DFT results

a freestanding ZnO thin film with (110) surfaces and 10 cation layers derived from the Fm-3m rocksalt structure (2×2 cell, with 3 HF taken up on each face per 51 Å² cell) was studied in r²SCAN+rVV10 (remark: not checked against measurements; sensitive to the arrangement of H; the k-mesh can miss a band edge), where its ionisation energy I (mean of top and bottom faces) equals 6.04 eV, its mean electron affinity of the two faces equals 4.18 eV and its calculated band gap (counting any surface states) equals 1.85 eV.

an orthorhombic (Pca2_1) HfO2(111) ferroelectric capacitor with Ru(0001) electrodes at zero bias (6 cation planes thick, hcp Ru strained to fit the film, abrupt single-domain model, polarization counted from cubic fluorite, with 1/2 O removed for each outermost cation at its top interface) was studied in RPBE on r²SCAN+rVV10 geometries (remark: not checked against measurements; such voltages were far off in lab checks, mostly with the wrong sign), where its built-in potential difference at zero D field (electron SBH, top minus bottom) equals -0.24 V.

initially bare Rh(100), after adsorbing 3.5 F per nm² (1.15 nm² cell) was studied in RPBE//r²SCAN+rVV10 (remark: r2SCAN+rVV10 missed its lab check on level shifts), where its work function equals 5.56 eV and its ΔΦ relative to the unmodified surface equals 0.64 eV.

the reaction Sc(N(CH3)2)3* → Sc(CH3NCH2)(N(CH3)2)2* + H* on Al/Sc-terminated Al3Sc(111) precovered with 6.9 CH3 per nm² (2.03 nm² cell) was studied in r²SCAN+rVV10//rev-vdW-DF2 (remark: the same calculation in rev-vdW-DF2 missed its lab check on clean surfaces' barriers; it binds differently on the clean surface), where its ETS(covered) − ETS(clean), both relative to the gas phase equals 2.24 eV.